| Formula | Case | Method | Remark | Shortest Zr-C distance from the solute [Å] | Shortest Zr-Ir distance from the solute [Å] | Shortest Zr-Si distance from the solute [Å] | Bader charge of the Zr solute [e] | Hirshfeld magnetic moment of the Zr solute [μB] | Voronoi volume of the Zr solute [Å³] |
|---|---|---|---|---|---|---|---|---|---|
| Zr at the metal/ceramic-type coincidence boundary joining Ir(111) to the Si-terminated (111) face of 3C-SiC | preferred site, area per solute 0.77 nm², surface cell ratio 4:3, relative rotation 30°, residual SiC strain 1.9% / 1.9% | DFT (r2SCAN) | an idealized interface, with no sites tried inside the SiC | 2.48 | 2.70 | 2.84 | 1.84 | 0.00 | 15.2 |